First-principles data

Task: estimate the r²SCAN with half a core hole result for an O atom (neighbours Ga at 1.85 Å (which has 4 O), Zn at 2.10 Å (4 O), Zn at 2.14 Å (5 O), In at 2.22 Å (4 O); 2.32 Å from the defect) at an O vacancy (charge 0; the missing O was bonded to 2 In, 1 Ga and 1 Zn; nearest metals In at 2.0 Å, In at 2.1 Å, Ga at 2.4 Å, Zn at 2.4 Å and In at 3.2 Å) in non-crystalline InGaZnO<sub>4</sub> (broadened by 1 eV, energy scale aligned to the experimental peak of ZnO) (remark: such values missed their lab check; a learned potential made the glass).
Answer: leading-edge position of the O K-edge XAS at σ<sub>abs</sub> = 0.25 Mb 531.72 eV, intensity-weighted mean energy of the O K-edge absorption (528–548 eV) 538.47 eV, O K-edge XAS peak position (1st of 3 peaks) 535.0 eV, E<sub>peak</sub> (O K-edge XAS, 2nd of 3 peaks) 538.4 eV and O K-edge XANES peak position (peak 3 of 3) 542.6 eV